DFT results

Compound  Space group  System  Theory  Result
RbSrCaO₆I  R3  -  r2SCAN+D4  static dielectric constant 8.6
Pd₂PtSn  P4/mmm  (001) in-plane biaxial strain of -1.5%  DFT (r2SCAN)  strain normal to the (001) plane 1.719 %
Sn3SSe5  R3  -  rVV10  lattice constant a 6.758 Å; lattice constant c 18.06 Å; density 5.460 g/cm³; mean distance to the nearest neighbour 2.720 Å; mean distance from Se to its 3 nearest neighbours 2.778 Å
Sc₂MnAgC  P4/mmm  -  DFT-PBEsol  volume 15.5 Å³ per atom
MgCd₃S₃Se  P3m1  (0001) in-plane biaxial strain of -2.4%  DFT-PBEsol  lowest optical phonon at the zone centre (negative if imaginary) 29.08 cm⁻¹
WMo2  Fd-3m  on the lattice of WCr2  hybrid DFT (HSE06)  density of states within about 0.2 eV of the Fermi level 0.683 states/eV per atom
CdInGaSiO₆  R3  -  hybrid DFT (HSE06)  calculated band gap 3.67 eV
Sn₃Ge₂Pb  I4̄m2  -  r2SCAN+D3(BJ)  formation energy 0.11 eV per atom